We ran rev-vdW-DF2 on RhCl(CO)<sub>2</sub> on Al/Rh-terminated RhAl(110) in the presence of preadsorbed C<sub>2</sub>H<sub>5</sub> (4.0 × 10¹⁴ cm⁻²) (1.01 nm² cell) (remark: this method missed its lab check on clean surfaces; an adsorbed state may be short-lived; it may split as it lands) and found that its change in adsorbate binding energy from the clean surface (positive = weakened, negative = strengthened) is 0.30 eV.
We ran binary-encounter-Bethe (BEB) theory on G0W0 levels//ωB97X-D3(BJ) on gaseous InMe2(SiCl3) (name: dimethyl(trichlorosilyl)indium) (remark: not checked against measurements) and found that its electron-impact ionization rate constant (Maxwellian EEDF, T<sub>e</sub> = 2 eV) is 6.1e-16 m³/s, its electron-impact ionization rate constant (Maxwellian EEDF, T<sub>e</sub> = 3 eV) is 5.1e-15 m³/s, its electron-impact ionization rate constant (Maxwellian EEDF, T<sub>e</sub> = 5 eV) is 3.4e-14 m³/s and its electron-impact ionization rate constant (Maxwellian EEDF, T<sub>e</sub> = 10 eV) is 1.7e-13 m³/s.
We ran PBEsol on r2SCAN geometries on O on N's site (in the electrode's outer plane against the amorphous HfO2; nearest its centre are O at 0.0 Å, Ti at 2.1 Å and Ti at 2.2 Å) in a stack of amorphous layers of HfO<sub>2</sub> and SiO<sub>2</sub> between TiN(001) contacts with 1.7 × 10¹⁴ cm⁻² of additional oxygen (remark: atoms' shifts narrowly missed their lab check; one small model of the interface; the stack has a lower, rebuilt form) and found that its defect-induced initial-state Ti 2p core-level shift for one atom 2.1 Å from the defect center is 0.15 eV, its defect-induced ΔE<sub>B</sub>(Ti 2p) (initial state, averaged over 3 atoms 2.2 Å from the defect center, lower of 2 distinct values there) is 0.06 eV, its initial-state Ti 2p core-electron binding energy shift (ΔCEBE) induced by the defect on one atom lying 2.2 Å from its centre, the higher in value of 2 classes at that radius is 0.12 eV, its defect-induced initial-state O 1s core-level shift for one atom 2.8 Å from the defect center is 0.06 eV, its defect-induced initial-state N 1s binding-energy shift averaged over 4 atoms 2.9 Å from the defect center is 0.05 eV and its defect-induced initial-state O 1s binding-energy shift averaged over 2 atoms 3.0 Å from the defect center is 0.07 eV.
We ran rev-vdW-DF2 on substitutional Mo at the W site in a freestanding 2H-WS<sub>2</sub> monolayer under a tensile biaxial strain of 2% and found that its ground-state charge for electron chemical potential at midgap is 0.00 e.